Compound; Case; Method; Remark; Reaction enthalpy at 298 K [kJ/mol]
gas-phase protolysis Ru(dmpd)2 + CH3OH → Ru(CH3O)(dmpd) + Hdmpd; Hdmpd: 2,4-dimethyl-1,3-pentadiene, dmpd: 2,4-dimethylpentadienyl; PBE0-D3(BJ)//ωB97X-D3(BJ); the same calculation in ωB97M-V missed its lab check on transition metals' reaction enthalpies; 137.7